DFT results

## Ni4Pt3 (space group No. 12), magnetic moments reversed on every other (010) plane
PBEsol results
remark: doubtful
electronic density of states near the Fermi level (within about 0.4 eV): 1.920 states/eV per atom

## Ti2NbSr3O9 (space group No. 123)
PBE results
remark: doubtful
electronic density of states near the Fermi level (within about 0.4 eV): 0.184 states/eV per atom

## ReSSe (space group P3m1), on the lattice of WSSe
PBE+D3(BJ) results
electronic density of states near the Fermi level (within about 0.4 eV): 0.791 states/eV per atom
spin polarization near EF: 2.42 %
maximum site-projected spin moment: 0.163 μB

## W3NbO8 (space group No. 10), in the NbTi3O8 lattice
PBEsol results
electronic density of states near the Fermi level (within about 0.4 eV): 0.546 states/eV per atom

## WTe2 (space group No. 31), biaxially strained by -2.4% in the (001) plane
LDA results
electronic density of states near the Fermi level (within about 0.4 eV): 0.256 states/eV per atom

## ordered MoSe0.5Te1.5 (space group No. 6), biaxially strained by +2% in the (001) plane
rev-vdW-DF2 results
electronic density of states near the Fermi level (within about 0.4 eV): 0.398 states/eV per atom
total energy per atom referenced to zero strain: 8.737 meV/atom
⟨σ∥⟩ (tension positive): 2.841 GPa

## Hf2Ti5N7 (space group C2/m), C2/m order with 52% unlike pairs
r2SCAN results
electronic density of states near the Fermi level (within about 0.4 eV): 0.411 states/eV per atom

## Mn4NiCuO8 (space group No. 216)
PBEsol results
electronic density of states near the Fermi level (within about 0.4 eV): 0.559 states/eV per atom
spin polarization near EF: -8.03 %
maximum site-projected spin moment: 2.602 μB

## Pt3Zr2S2Se8 (space group No. 164), uniaxial strain ∥ [11-20]: +1.2%
GFN1-xTB (tight binding) results
remark: doubtful: it relaxed to a cell whose proportions differ from the given one's by over 8%
electronic density of states near the Fermi level (within about 0.4 eV): 0.605 states/eV per atom
total energy per atom referenced to zero strain: -0.819 meV/atom
σ (uniaxial, tension positive): 1.015 GPa

## ReMo3S8 (space group No. 187), biaxially strained by -1.5% in the (0001) plane
PBE+D3(BJ) results
electronic density of states near the Fermi level (within about 0.4 eV): 0.239 states/eV per atom
maximum site-projected spin moment: 0.000 μB
total energy per atom referenced to zero strain: 4.992 meV/atom
⟨σ∥⟩ (tension positive): -3.334 GPa

## InCuPd2 (space group No. 156)
PBEsol results
remark: doubtful
electronic density of states near the Fermi level (within about 0.4 eV): 0.759 states/eV per atom

## FeB-type HfSi (space group Pnma)
PBEsol results
electronic density of states near the Fermi level (within about 0.4 eV): 0.274 states/eV per atom

## Co2CaSi4O12 (space group No. 5)
optB88-vdW results
electronic density of states near the Fermi level (within about 0.4 eV): 0.482 states/eV per atom
spin polarization near EF: -52.81 %
maximum site-projected spin moment: 2.950 μB

## Ru3LaGeSi (space group No. 194)
r2SCAN results
electronic density of states near the Fermi level (within about 0.4 eV): 0.804 states/eV per atom

## Ti2W2Se7Te (space group No. 156)
r²SCAN+rVV10 results
electronic density of states near the Fermi level (within about 0.4 eV): 0.331 states/eV per atom

## B6AlP7 (space group No. 160)
revPBE+D3(BJ) results
electronic density of states near the Fermi level (within about 0.4 eV): 0.091 states/eV per atom